[PBEsol] RbSrCaO6I in No. 146: static permittivity = 9.3